At the HSE06 hybrid DFT level, a (010) slab of AgNiF5 [C2/c, monoclinic] (outermost layer a half layer of F, subsurface 3 F, from the bulk band edges) shows an electron affinity χ of 8.17 eV.
According to r2SCAN meta-GGA, a (001) slab of MgCuAs [P4/nmm, tetragonal] (outermost layer Mg, subsurface As, from the bulk band edges) has an electron affinity χ of 2.95 eV.
At the r2SCAN meta-GGA level, a (101) slab of ordered AgGa0.5Al0.5S2 [I-4, tetragonal] (outermost layer Ag, subsurface S, Ag, S and Al, from the bulk band edges) shows an electron affinity χ of 3.94 eV.
According to r2SCAN meta-GGA, the (11-20) surface of WO3 [R-3c] (ending in half a plane of W over O, from the bulk band edges) has an electron affinity χ of 7.12 eV. In experiments on WO3 (P21/c), the electron affinity is 6.4 eV.